{"compound": "RuRhGa2", "space_group": "Fm-3m", "method": "vdW-DF-C09", "mean atomic volume [Å³/atom]": 14}
{"compound": "TaHfSi", "space_group": "Fmmm", "method": "PET-OMAD-S (machine-learned potential)", "mean atomic volume [Å³/atom]": 17}
{"compound": "SrLaZn3In", "space_group": "P3m1", "method": "HSE06 hybrid DFT", "mean atomic volume [Å³/atom]": 26}
{"compound": "Cd4S2SeTe", "space_group": "I-42m", "method": "DFT-LDA", "mean atomic volume [Å³/atom]": 27}